Simulation summary

Formula  Space group  Method  Result
La2NiPd  P4/mmm, no. 123  rSCAN  D(E) averaged from about 0.2 eV below to about 0.2 eV above E_F 0.854 states/eV per atom
HfZnAl2  P4/mmm  HSE06 hybrid DFT  D(E) averaged from about 0.2 eV below to about 0.2 eV above E_F 0.204 states/eV per atom; mean Fermi velocity ⟨v_F⟩ 9.945 10⁵ m/s